First-principles data

Q: What does HSEsol give for Pb incorporated on the Ag sublattice (next to 8 Ag and 4 Ga) in tetragonal Ag6GaSn (No. 123) (1 in 24) (remark: doubtful)?
A: The mean density of states in a window of roughly ±0.4 eV centred on EF is 0.264 states/eV per atom.

Task: estimate the r2SCAN meta-GGA result for monoclinic Ca2ZnNSb (No. 11).
Answer: average distance between Sb and its 2 nearest neighbours 2.561 angstrom

Q: What does r2SCAN+D3(BJ)-ATM+SOC give for Ge incorporated on the Sb sublattice in tetragonal Y2Sb (No. 139) (1 in 10) (remark: doubtful: it includes the strain energy of another functional's geometry)?
A: The ΔE_sub is 0.68 eV.

Q: What does optB86b-vdW give for tetragonal NbAsO5(100) surface (No. 85) (13.2 Å film)?
A: The ionisation energy is 7.98 eV.

Task: estimate the MACE-MPA-0 (machine-learned potential) result for a neutral Zr interstitial in Ba2ScZrO6 (Fm-3m) (30-atom cell, from the pure elements).
Answer: energy of formation -4.02 eV

Task: estimate the HSEsol result for tetragonal Sc2IrO6 (No. 136) (remark: doubtful: the run may have ended in a false, metastable or unconverged electronic or spin state).
Answer: mean density of states in a window of roughly ±0.4 eV centred on EF 0.267 states/eV per atom

Task: estimate the MS1 result for orthorhombic CaY2Se4(110) surface (No. 74) (11.6 Å film).
Answer: CBM depth below vacuum 3.30 eV

Q: What does r2SCAN+rVV10 give for tetragonal FePt4Ni4(110) surface (No. 139) (11.1 Å film)?
A: The mean density of states in a window of roughly ±0.2 eV centred on EF is 0.786 states/eV per atom, the spin polarization around the Fermi energy is -59.40 % and the largest single-site spin moment (m_max) is 3.340 μB.

Q: What does DFT-LDA give for a (110) surface slab of Ta2NbRu2Cu (about 8 Å thick, with Ir for the outermost Ru)?
A: The mean density of states in a window of roughly ±0.2 eV centred on EF is 0.744 states/eV per atom.

Task: estimate the r2SCAN+rVV10 result for tetragonal MoCoGa(110) surface (No. 107) (13.7 Å film).
Answer: work function Φ 4.58 eV

Task: estimate the WC result for the (010) surface of Cd4HgTe5 (Cm) (9.2 Å film).
Answer: ionisation energy 5.23 eV

Task: estimate the r2SCAN+D3(BJ)-ATM result for N incorporated on the O sublattice (next to 2 Cu) in orthorhombic YCuO3 (No. 57) (1 in 24).
Answer: total spin magnetic moment of the cell 1 μB and largest single-site spin moment (m_max) 0.680 μB

Q: What does HSE06 hybrid DFT give for a (10-10) surface slab of Pd2AuCuSn4 (about 11 Å thick, with Pb for the outermost Sn)?
A: The calculated energy band gap is 0.00 eV.

Q: What does r2SCAN meta-GGA give for orthorhombic Na5Co2S4Br (No. 44)?
A: The largest single-site spin moment (m_max) is 2.314 μB.

Q: What does MS-B86bl give for the (100) surface of SrZn2Ge2 (P4/nmm) (8.7 Å film) (remark: doubtful: it includes the strain energy of another functional's geometry)?
A: The specific surface energy is 0.71 J/m².

Q: What does DFT-LDA give for the (100) surface of Pt4CuAl3 (Fmmm) (9.9 Å film)?
A: The work function Φ is 4.97 eV.

Task: estimate the DFT (PBEsol) result for cubic TiTaMoRh (No. 216).
Answer: volume 15.3 Å³/atom

Q: What does GAM give for rhombohedral ZnReF6 (No. 148)?
A: The harmonic mean of the directional hole effective masses is 5.590 m₀ and the largest single-site spin moment (m_max) is 2.430 μB.

Task: estimate the DFT-LDA result for orthorhombic MoCoP(100) surface (No. 62) (5.7 Å film).
Answer: work function Φ 5.25 eV

Q: What does r2SCAN+D3(BJ) give for the neutral O interstitial in orthorhombic ordered Cd0.75Zn0.25S (No. 38) (32-atom cell, from the pure elements)?
A: The energy of formation is -0.21 eV.

Q: What does r2SCAN meta-GGA give for a neutral vacant Al site (13-fold site) in tetragonal Ir3PtAl4 (No. 123) (32-atom cell)?
A: The average outward relaxation of the first-neighbor shell around the defect is -0.033 angstrom and the largest host-atom relaxation distance is 0.123 angstrom.

Task: estimate the r2SCAN meta-GGA result for the (110) surface of Y2CoZn (P4/mmm) (7.2 Å film) (remark: doubtful: it includes the strain energy of another functional's geometry).
Answer: specific surface energy 1.33 J/m²

Q: What does DFT (PBEsol) give for N incorporated on the O sublattice (4-fold site) in monoclinic La2ScPdO6 (No. 12) (1 in 18)?
A: The mean density of states in a window of roughly ±0.4 eV centred on EF is 0.273 states/eV per atom.

Q: What does optB86b-vdW give for a neutral Sb vacancy (3-fold site) in Sb3Se2 (R-3m) (35-atom cell)?
A: The mean density of states in a window of roughly ±0.4 eV centred on EF is 0.432 states/eV per atom.

Task: estimate the DFT (PBEsol) result for cubic Cr2FeAl(110) surface (No. 216) (4.0 Å film) (remark: doubtful).
Answer: specific surface energy 2.39 J/m²

Task: estimate the WC result for a neutral Se-on-Sn antisite defect (next to 2 S and 2 Se) in a sheet of Sn3Se3S (28-atom cell) (remark: doubtful).
Answer: ionisation energy 5.04 eV

Task: estimate the PET-OMAD-S (machine-learned potential) result for a neutral In vacancy in InGa3Se4 (Pmm2) (32-atom cell, from the pure elements) (remark: doubtful: it includes the strain energy of another functional's geometry).
Answer: energy of formation 1.88 eV

Task: estimate the HSE06 hybrid DFT result for In incorporated on the Al sublattice (next to 6 Al, 2 Ir and 5 Pd) in rhombohedral IrPd3Al4 (No. 146) (1 in 16).
Answer: mean density of states in a window of roughly ±0.4 eV centred on EF 0.316 states/eV per atom

Task: estimate the DFT-LDA result for monoclinic Sc3SiTe2(010) surface (No. 12) (12.0 Å film).
Answer: work function Φ 3.68 eV

Task: estimate the HSE06 hybrid DFT result for hexagonal K2HfH6(10-10) surface (No. 189) (5.4 Å film).
Answer: calculated energy band gap 3.66 eV

Q: What does vdW-DF3-opt1 give for monoclinic InGa4NAs4 (No. 8) (remark: doubtful: it includes the strain energy of another functional's geometry)?
A: The formation enthalpy is -0.20 eV atom⁻¹.

Q: What does r2SCAN meta-GGA give for cubic WAu(110) surface (No. 221) (18.1 Å film)?
A: The mean density of states in a window of roughly ±0.2 eV centred on EF is 0.978 states/eV per atom.